DFT results

Within r2SCAN+rVV10, a free-standing (101) slab of tetragonal (P42/nmc) HfO₂ with 5 cation layers (indexed on a 3.6 × 3.6 × 5.2 Å cell, with 3 H2O taken up on each face per 45 Å² cell) (remark: the same calculation in HSE06 missed its lab check; it may have no barrier to the lower form; sensitive to the arrangement of H; only metastable; the k-mesh can miss a band edge) is found to have an average bulk-referenced IP of the two surfaces of 6.42 eV.